When a film of C2/c Nb2O5(100) on Cmc2_1 Ca3Ti2O7(110) is calculated with r²SCAN+rVV10 with HSE06 band edges, the valence offset (film less substrate) is -0.184 eV and the conduction offset (film less substrate) is -0.110 eV. We ran r²SCAN+rVV10 with HSE06 band edges on Fm-3m LuN(100) on Pm-3m SrTiO3(100) and found that its valence offset (film less substrate) is 1.34 eV and its conduction offset (film less substrate) is -0.931 eV. When a film of F-43m ScNiSb(110) on I-42m Cu2HgSiTe4(110), fit 2 is calculated with r²SCAN+rVV10 with HSE06 band edges, the valence offset (film less substrate) is 0.135 eV and the conduction offset (film less substrate) is -0.198 eV. We ran r²SCAN+rVV10 with HSE06 band edges on a film of R-3 CaSnO3(10-14) on Cmcm Sr2Ta2O7(010) and found that its valence offset (film less substrate) is 0.866 eV and its conduction offset (film less substrate) is 1.31 eV.